{"compound": "Ta5Ge3", "space_group": "Fmmm", "system": "neutral Ta vacancy (11-fold site), 32-atom cell, Ta-rich", "method": "DFT-r2SCAN", "remark": "doubtful: it includes the strain energy of another functional's geometry", "ΔE_f [eV]": 2.29}
{"compound": "rhombohedral ordered K0.5Na0.5NbO3", "space_group": "R3", "method": "SevenNet-l3i5 (machine-learned potential)", "average volume per atom [Å^3/atom]": 13.4}
{"compound": "monoclinic ordered Mg0.125Cd0.125Zn0.75O", "space_group": "Cm", "method": "SevenNet-0 (machine-learned potential)", "ΔE_f [eV/atom]": -1.55}
{"compound": "cubic ordered Ta0.25Nb0.75C", "space_group": "Pm-3m", "method": "PET-OMat-S (machine-learned potential)", "average volume per atom [Å^3/atom]": 11.4}
{"compound": "monoclinic PdNiGeSi", "space_group": "P21/m", "method": "PET-OMat-S (machine-learned potential)", "remark": "without LO-TO splitting", "highest Γ-point phonon frequency [cm⁻¹]": 341}
{"compound": "monoclinic ordered Hf0.5Zr0.5SnS4", "space_group": "Pm", "method": "PET-OMAD-S+D3(BJ) (machine-learned potential)", "isotropic shear modulus μ (Hill approximation) [GPa]": 27.54, "aggregate Young's modulus Y (VRH) [GPa]": 68.49}
{"compound": "(110) tetragonal ordered In0.5Al0.5N surface", "space_group": "I-42d", "system": "10.0 Å film", "method": "PET-MAD-S 1.6+D3(BJ) (machine-learned potential)", "surface energy per unit area [J/m^2]": 2.17}
{"compound": "(010) monoclinic PbSn2O3 surface", "space_group": "P21/m", "system": "7.9 Å film", "method": "DFT-PBEsol", "mean nearest-neighbour (NN) spacing [Å]": 2.162, "geometric slab thickness excluding atomic radii [Å]": 5.836, "shortest interatomic distance d_min [Å]": 2.120}
{"compound": "rhombohedral BiInO3 (bismuth indate)", "space_group": "R32", "system": "neutral In-on-Bi antisite defect (InBi), 30-atom cell, from the pure elements", "method": "DFT-PBEsol", "ΔE_f [eV]": -1.13}
{"compound": "monoclinic B4P3N", "space_group": "Cm", "method": "MACE-MPA-0 (machine-learned potential)", "average volume per atom [Å^3/atom]": 10.6}
{"compound": "rhombohedral LiWO3", "space_group": "R-3c", "method": "DFT-PBEsol", "ΔE_f [eV/atom]": -2.18}
{"compound": "orthorhombic VTiSi2", "space_group": "Cmmm", "system": "Mn on the vanadium site (Mn_V), 1 in 8", "method": "MACE-MPA-0 (machine-learned potential)", "energy of substitution [eV]": 0.32}
{"compound": "(11-20) rhombohedral ordered Ga0.25Al0.75P0.25As0.75 surface", "space_group": "R3m", "system": "10.0 Å film", "method": "PET-MAD-S 1.6 (machine-learned potential)", "surface energy per unit area [J/m^2]": 0.83}
{"compound": "(100) tetragonal YCo2Ge2 surface", "space_group": "I4/mmm", "system": "3.9 Å film", "method": "DFT-PBE", "remark": "doubtful: it includes the strain energy of another functional's geometry", "surface energy per unit area [J/m^2]": 1.62}
{"compound": "monoclinic HfTaSe4", "space_group": "P2/m", "system": "sheet, 1 layer", "method": "r²SCAN+D3(BJ)-ATM", "electron work function [eV]": 4.88}
{"compound": "vanadium aluminum carbide MAX phase", "system": "Sn on the Al site (Sn_Al), 1 in 8", "method": "PW91", "remark": "doubtful: it includes the strain energy of another functional's geometry", "energy of substitution [eV]": 0.77}